Computed values

Task: estimate the transition-state theory on r²SCAN+rVV10 result for the reaction [C2H3O2]* + Hf(MeCp)2Me(OMe) → Me* + [C2H3O2]Hf(MeCp)2(OMe)* (Hf(MeCp)2Me(OMe) = methoxo(methyl)bis(methylcyclopentadienyl)hafnium) at a full inhibitor layer of acetic acid (bound by AcOH → C2H3O2* + ½ H2; 7.4 per nm²), less one molecule per cell, on clean tungsten (110) surface (1.48 nm² cell, gas at 10 Pa) (remark: not checked against measurements; from a constrained structure, not a true saddle; with estimated vibrations).
Answer: log10 of the prefactor of the reaction from the adsorbed state in s⁻¹ at 250 °C 9.7 and log10(k/s⁻¹) from the adsorbed state at 250 °C -31.5

Task: estimate the transition-state theory on r²SCAN+rVV10 result for the reaction RuO2(OH)(μ-O)* + H2 → RuHO2(μ-O)* + H2O on methylated amorphous SiO2 (a model of SiOCH), with 2.8 Si-CH3 and 1.4 OH per nm², carrying the product of C-H* + RuO4 → C-(RuO4·H)* (1.45 nm² cell, gas at 10 Pa) (remark: not checked against measurements; one patch of a glass that a learned potential made; the slab may have a lower form; with estimated vibrations).
Answer: log10 of the prefactor of the reaction from the adsorbed state in s⁻¹ at 250 °C 10.8 and log10(k/s⁻¹) from the adsorbed state at 250 °C -1.9

Task: estimate the transition-state theory on r²SCAN+rVV10 result for the reaction O-[C4H12NSi]* + Hf(MeCp)2Me2 → O-Hf(MeCp)2Me* + [C4H12NSi]Me (Hf(MeCp)2Me2 = dimethylbis(methylcyclopentadienyl)hafnium) at a full inhibitor layer of bis(dimethylamino)dimethylsilane (bound by SiMe2(NMe2)2 + H* → SiC4H12N* + C2H7N; 1.7 per nm²), less one molecule per cell, on amorphous HfO2 surface with an OH density of 6.7 nm⁻² (1.19 nm² cell, gas at 10 Pa) (remark: not checked against measurements; an unconfirmed saddle; one patch of a glass that a learned potential made; other bonds change too; with estimated vibrations).
Answer: log10 of the prefactor of the reaction from the adsorbed state in s⁻¹ at 250 °C 11.5 and log10(k/s⁻¹) from the adsorbed state at 250 °C -16.3

Task: estimate the transition-state theory on r²SCAN+rVV10 result for the reaction HfCl4 → HfCl3* + Cl* at a full inhibitor layer of ethanol (bound by EtOH → C2H5O* + ½ H2; 5.4 per nm²), less one molecule per cell, on clean cobalt (0001) surface (1.47 nm² cell, gas at 10 Pa) (remark: not checked against measurements; from a constrained structure, not a true saddle; the inhibitors move aside, over an unknown barrier; the reference layer relaxed to a lower form; the top may be a constrained point on the way into the layer; with estimated vibrations).
Answer: log10 of the prefactor of the reaction from the adsorbed state in s⁻¹ at 250 °C 13.6 and log10(k/s⁻¹) from the adsorbed state at 250 °C 9.4

Q: What does transition-state theory on r²SCAN+rVV10 give for the reaction [C5H7O2]* + Ru(EtCp)2 → EtCp* + [C5H7O2]Ru(EtCp)* (Ru(EtCp)2 = bis(ethylcyclopentadienyl)ruthenium) at a full inhibitor layer of acetylacetone (enol) (bound by Hacac + OH* → C5H7O2* + H2O; 2.8 per nm²) on OH-covered Cu2O(100) (5.6 bridging OH per nm²), a model for native Cu oxide (1.43 nm² cell, gas at 10 Pa) (remark: not checked against measurements; from a constrained structure, not a true saddle; the constraint may raise the top; with estimated vibrations)?
A: The log10 of the prefactor of the reaction from the adsorbed state in s⁻¹ at 250 °C is 14.0 and the log10(k/s⁻¹) from the adsorbed state at 250 °C is -17.6.

Task: estimate the transition-state theory on r²SCAN+rVV10 result for the reaction [C6H6N]* + MoO2Cl2 → Cl* + [C6H6N]MoO2Cl at a full inhibitor layer of aniline (bound by aniline + OH* → C6H6N* + H2O; 3.9 per nm²), less one molecule per cell, on amorphous Ta2O5 with 4.7 OH per nm² (1.27 nm² cell, gas at 10 Pa) (remark: not checked against measurements; one patch of a glass that a learned potential made; the slab has a lower form; with estimated vibrations).
Answer: log10 of the prefactor of the reaction from the adsorbed state in s⁻¹ at 400 °C 12.7 and log10(k/s⁻¹) from the adsorbed state at 400 °C 7.5

Task: estimate the transition-state theory on r²SCAN+rVV10 result for the reaction Hf(NMe2)4 → Hf(NMe2)3* + NMe2* (Hf(NMe2)4 = tetrakis(dimethylamido)hafnium) at a full inhibitor layer of trimethoxy(propyl)silane (bound by Si(nPr)(OMe)3 → SiC5H13O2* + CH2O* + ½ H2; 2.0 per nm²) on bare Mo(110) (1.54 nm² cell, gas at 10 Pa) (remark: not checked against measurements; an unconfirmed saddle; the inhibitors move aside, over an unknown barrier; with estimated vibrations).
Answer: log10 of the prefactor of the reaction from the adsorbed state in s⁻¹ at 250 °C 9.0 and log10(k/s⁻¹) from the adsorbed state at 250 °C -3.8

Task: estimate the transition-state theory on r²SCAN+rVV10 result for the reaction [C5HF6O2]* + HfCp(NMe2)3 → NMe2* + [C5HF6O2]Hf(C5H5)(NMe2)2* (HfCp(NMe2)3 = (cyclopentadienyl)tris(dimethylamido)hafnium) at a full inhibitor layer of hexafluoroacetylacetone (enol) (bound by Hhfac → C5HO2F6* + ½ H2; 2.5 per nm²) on clean ruthenium (0001) surface (1.57 nm² cell, gas at 10 Pa) (remark: not checked against measurements; from a constrained structure, not a true saddle; with estimated vibrations).
Answer: log10 of the prefactor of the reaction from the adsorbed state in s⁻¹ at 250 °C 8.4 and log10(k/s⁻¹) from the adsorbed state at 250 °C -28.8